Simulation summary

compound	system	functional	remark	result
wurtzite BeO	point defect Naᵢ	r2SCAN	-	sodium Bader net charge at a total defect charge of +1 0.80 e
amorphous TiO2 with 4.1 OH per nm²	reaction O-H* + Ti(NMe2)4 → O-Ti(NMe2)3* + HNMe2 (Ti(NMe2)4 = tetrakis(dimethylamido)titanium) at a full inhibitor layer of bis(dimethylamino)dimethylsilane (bound by SiMe2(NMe2)2 + H* → SiC4H12N* + C2H7N; 2.0 per nm²), 1.46 nm² cell, gas at 10 Pa	transition-state theory on rev-vdW-DF2//r2SCAN+rVV10	not checked against measurements; one patch of a glass that a learned potential made; with estimated vibrations	activation energy for reaction out of the adsorbed state from the Arrhenius equation at 250 °C 0.61 eV; lg(k/s⁻¹) for the reaction starting from the adsorbed state, 250 °C 3.0; log10 kr (reverse reaction, kr in s⁻¹) at 250 °C 11.3; base-10 logarithm of the reactive sticking coefficient, 250 °C -9.5
substitutional fluorine impurity (F_O) in an amorphous oxide of Ga and Zn in the atomic ratio 5:1	O site originally coordinated by three Ga at 1.87, 1.93 and 1.95 Å, Fermi level at the CBM, relative to ½F₂ and ½O₂	r2SCAN	a learned potential made the glass; not checked against measurements; one site in one model; includes a lasting rearrangement of the glass	defect formation energy, q = +1 -0.39 eV
gas-phase reaction SiH2Br2 → SiHBr + HBr	-	CCSD(T)//ωB97M-V	not checked against measurements	Δ‡H at 298 K (one step) 270.8 kJ/mol